DFT results

According to RPBE on r2SCAN geometries, tungsten diffusion via vacancies in W2C in P-31m (self-diffusion) (remark: not checked against measurements; activation energies built on it missed their lab check) has an energy barrier for migration parallel to [001] of 2.69 eV and an E_m (3D), upper bound of 3.06 eV.

At the ωB97X-D3(BJ) level, gaseous Sb(NH2)3 (name: triamidoantimony) shows a distance from central Sb to ligand N of 2.015 Å, a minimum bond angle θ(N–Sb–N) of 89 deg and a maximum N–Sb–N valence angle of 107 deg.

At the DD-PBE0 on r2SCAN+rVV10 geometries level, rutile-type TiO2 with 1 substitutional Zn on the Ti sublattice and 1 vacancy on the O sublattice per 16-formula-unit cell (lowest in energy of the arrangements tried, relaxed to σ_ij = 0, Cm space group) (remark: not checked against measurements) shows a calculated energy band gap of 3.26 eV.

At the PBEsol level, W(i) diffusion in theta-Al2O3 (path: the lowest for long-range travel along one line, charge +2) (remark: a rival form or path lies close; the supercell may bias an open shell's anisotropy; not checked against measurements) shows a ΔP_min, lowest principal value of the transition-state elastic dipole tensor less the orientational average of the ground-state one (P > 0 for expansion) of -10.2 eV, a ΔP_2 (ΔP_1 ≤ ΔP_2 ≤ ΔP_3), principal values of the saddle-point elastic dipole minus the orientation-averaged ground-state dipole, positive = expansive of -7.7 eV and a max. principal value of the migration dipole tensor, transition state minus orientational average of the ground state (> 0 for expansion) of 9.6 eV.

According to r2SCAN+rVV10, one NH3 molecule in normal-density SiO2 continuous random network generated by bond switching (at one supercell's bottleneck, ringed by 7 Si and 7 O atoms and centred 2.23 Å from the nearest atom of the empty host, with a closest H–O contact of 1.87 Å) (remark: the glass is a bond-switching model; a lower path may be missing) has a diffusion jump length λ of 3.6 Å, a maximum net displacement of a glass atom in the jump over the barrier of 0.4 Å, a migration energy E_m for that individual jump from its shallower side, computed with coarser settings of 0.44 eV and an E_TS − E(deeper site) for that single hop at coarser settings of 0.61 eV.

According to r2SCAN on r2SCAN+rVV10 geometries, one H2 molecule in borosilicate glass with four B to 15 Si (modelled as Si30B8O72) (at one cell's lowest site, centred 2.95 Å from the nearest atom of the undisturbed glass, closest contact H to O 2.78 Å) (remark: not checked against measurements; the glass is a bond-switching model) has a gas insertion energy E_ins (w.r.t. the free gas, negative for binding) of -0.05 eV.

At the HSE06 level, silicon-site titanium (TiSi) in beta-Si3N4 (ground-state configuration in each charge state) (remark: not checked against measurements) shows a trace of the relaxation volume tensor for q = -1, E_F at the VBM of 9.8 Å³ and a trace of the relaxation volume tensor for q = -1, E_F at the CBM of 7.5 Å³.

At the r2SCAN ΔSCF on r2SCAN+rVV10 geometries level, a surface Co atom (bonded to H and 9 Co, and to Si of the adsorbate; 0.1 Å above the adsorbate-free surface's top heavy atom; one of 4 alike) beside reacted Si2H6 (split into H4Si2 (on Co) and 2 × H (on Co)) on bare Co(0001) slab (1.19 nm⁻² coverage) (remark: its lab check passed, but had no case like this; its calibration, in a metal, may not carry over; other products may be lower; about the mean of a spin-split line) shows a Co 2p3/2 BE (vs. E_F, one-point calibration to experiment) of 778.40 eV.

According to LAK on r2SCAN geometries, an O atom (neighbours Zn at 1.97 Å (which has 4 O), In at 2.17 Å (6 O), Zn at 2.22 Å (5 O), In at 2.26 Å (6 O); 2.48 Å from the defect) with the most spin in its sphere at interstitial H (charge 0; as H on metal; nearest metals Zn at 1.7 Å, Zn at 1.8 Å, Ga at 2.9 Å, Zn at 3.4 Å and Zn at 3.5 Å) in a-InGaZnO4 (cooling rate 3 K/ps) (remark: a learned potential made the glass; this form is never the stable one in HSE06) has a s-channel spin population in the atom's projector augmented-wave sphere of 0.005 electrons and an α minus β p-electron population in the atom's PAW sphere of 0.189 electrons.

According to ωB97X-D3(BJ), gaseous GaH3(PH3) (name: trihydrido(phosphine)gallium) has a zero-point energy of 1.291 eV, a harmonic frequency of the softest vibrational mode of 127 cm^-1 and an ω_max (harmonic) of 2523 cm^-1.

According to r2SCAN, Ta at the Ir(111)/TiN(111) coincidence interface with Ti-terminated TiN (on the highest-compression Ir site, 1 solute per 1.02 nm², 16:13 surface-cell ratio, 13.9° in-plane rotation, TiN under 0.8% and 0.8% strain) (remark: not checked against measurements; an idealized interface, with no sites tried inside the TiN) has an impurity segregation energy with respect to the substitutional position in bulk Ir (negative = attractive) of 0.37 eV.

At the a collision-limit estimate on CCSD(T)//PBE0-D3(BJ) with Lindemann falloff level, the gas-phase reaction Al(CH3CH(CH2)CH3)2Cl → Al(CH3CH(CH2)CH3)(CH3CHCH2)Cl + CH3 (remark: not checked against measurements) shows a lg(k_upper / s⁻¹) at 300 °C, 100 Pa of N2 of -10.4.

According to r2SCAN, CrB-type CaSi (remark: not checked against measurements) has a Ca-s fraction of the projected DOS at the Fermi energy of 12 %, a Ca p-state weight in the summed PDOS at E_F of 6 %, a Ca d-state weight in the summed PDOS at E_F of 36 %, a Si-s fraction of the projected DOS at the Fermi energy of 6 %, a Si p-state weight in the summed PDOS at E_F of 38 % and a Si d-state weight in the summed PDOS at E_F of 3 %.

According to a collision-limit estimate on ωB97M-V//PBE0-D3(BJ), the gas-phase reaction [AlCl2(NEt2)]2 → 2 AlCl2(NEt2) (remark: not checked against measurements) has an upper bound on log10(k∞/s⁻¹) at 200 °C of -9.5, an upper bound on log10(k∞/s⁻¹) at 300 °C of -4.2 and an upper bound on log10(k∞/s⁻¹) at 400 °C of -0.6.

At the DD-RSH-CAM level, boron-site tungsten (WB) in cubic BN shows a d_NN(W–N) at q = 0 of 1.84 Å, a W dopant offset from the lattice site at q = 0 of 0.16 Å, a d_NN(W–N) at q = -1 of 1.84 Å and a W dopant offset from the lattice site at q = -1 of 0.19 Å.

At the B3LYP-D4/C-PCM with no outer waters level, [Ba(HO2)(H2O)8]⁺ in aqueous solution (capped square antiprismatic, singlet, ligand bound by 1 O, protonated at O; ligand, in any protonation state: peroxide) shows a max. harmonic vib. freq. of 3848 cm^-1.